According to r²SCAN, gamma-Zn3P2O8 has an average electron effective mass of 0.45 m0. According to r²SCAN, Ca2Si5N8 (space group No. 4) has an average electron effective mass of 0.92 m0. According to r2SCAN+rVV10, Rb2S2 (space group No. 189) has an average electron effective mass of 0.54 m0. At the r²SCAN level, Ca2Na2F7 (space group No. 115) shows an average electron effective mass of 1.70 m0. According to r²SCAN, LiSbF4 (space group No. 198) has an average electron effective mass of 3.10 m0. According to r2SCAN+rVV10, CuNaCs4O2Se (space group No. 123) has an average electron effective mass of 0.47 m0. According to r2SCAN+rVV10, Ruddlesden-Popper Zr2Ba3S7 (space group No. 136) has an average electron effective mass of 0.35 m0. According to r²SCAN, ZnAlF5 (space group Immm) has an average electron effective mass of 0.58 m0. According to r²SCAN, 3R-GaCuO2 has an average electron effective mass of 0.50 m0. At the r2SCAN+rVV10 level, C15H11BrO2S (space group No. 2) shows an average electron effective mass of 7.20 m0. According to r2SCAN+rVV10, ordered K0.5Li0.5InBr4 (space group No. 119) has an average electron effective mass of 0.42 m0. According to r²SCAN, Ge3N4 (space group No. 159) has an average electron effective mass of 0.27 m0.